- Ti3Pt (Pm-3m): DFT-LDA ΔH_f -0.5 eV per atom
- C6N6Na2Pt (P-31m): AM05 (remark: doubtful: it includes the strain energy of another functional's geometry) ΔH_f 0.1 eV per atom
- Ni4Si (P4/nmm): DFT (PBEsol) ΔH_f -0.2 eV per atom
- PtPu (Pm-3m): r2SCAN meta-GGA ΔH_f -0.9 eV per atom